First-principles data

Pm-3m Rb3AuO(110) on P21/c Ba2TiO4(10-1)
functional: r2SCAN+rVV10 with HSE06 band edges
valence band offset (Rb₃AuO relative to Ba₂TiO₄): 1.89 eV
conduction band offset (Rb₃AuO relative to Ba₂TiO₄): -2.90 eV

cubic LaMg (100) on tetragonal Sr₂TiO₄ (001)
functional: r2SCAN+rVV10 with HSE06 band edges
remark: this method failed a lab check: a barrier's change between two metals on one substrate
n-type Schottky barrier: -0.0759 eV
p-type Schottky barrier: 3.61 eV

Fm-3m Pd(111) on R-3 NaBiO3(0001)
functional: r2SCAN+rVV10
remark: this method failed a lab check: work of separation
work of separation per unit area: 1.33 J/m2

cubic InP (111)A with a trigonal Ge₂Sb₂Te₅ (0001) overlayer, fit 2
functional: r2SCAN+rVV10
work of separation per unit area: 0.404 J/m2
closest atomic contact across the interface: 3.17 Å
dipole potential step across the interface: -0.387 eV

Sb2Te2Se on GaSe
functional: r2SCAN+rVV10 with HSE06 band edges
conduction band offset (Sb₂Te₂Se relative to GaSe): -1.06 eV

orthorhombic Pb₃O₄ (100) with a zinc-blende ZnTe (110) overlayer
functional: r2SCAN+rVV10
work of separation per unit area: 0.291 J/m2
closest atomic contact across the interface: 2.02 Å
dipole potential step across the interface: 0.428 eV

orthorhombic Ag₃Sn (001) on orthorhombic SrCaGe (100), fit 3
functional: r2SCAN+rVV10 with HSE06 band edges
remark: this method failed a lab check: a barrier's change between two metals on one substrate
n-type Schottky barrier: 0.685 eV
p-type Schottky barrier: 0.172 eV

Fm-3m TiC(100) on P63mc AlN(10-10)
functional: r2SCAN+rVV10
closest atomic contact across the interface: 1.55 Å
dipole potential step across the interface: 0.665 eV